Computed values

compound, case, theory, remark, defect-induced initial-state Hf 4f CLS of a single atom at 1.9 Å from the centre of the defect [eV], defect-induced initial-state Si 2p CLS of a single atom at 2.2 Å from the centre of the defect [eV], defect-induced initial-state O 1s CLS of a single atom at 2.7 Å from the centre of the defect [eV], "defect-induced O 1s core-level binding energy shift (initial-state approximation, single atom at 2.9 Å from the defect centre, lower-valued of 2 groups there) [eV]", defect-induced initial-state O 1s binding-energy shift for one atom 2.9 Å from the defect center (higher-valued of 2 site types at that distance) [eV], defect-induced initial-state Hf 4f CLS of a single atom at 2.9 Å from the centre of the defect [eV]
a-HfO₂ on a-SiO₂, "O vacancy with added 2 H (charge 0; 0.6 Å into the amorphous HfO2 from the interface; nearest its centre are H at 0.8 Å, H at 1.1 Å and Hf at 1.9 Å) in a stack", PBEsol on HSE06 geometries, atoms' shifts narrowly missed their lab check; one small model of the interface; includes a wider rearrangement of the stack, 0.28, 0.24, 0.26, -0.05, 0.25, -0.11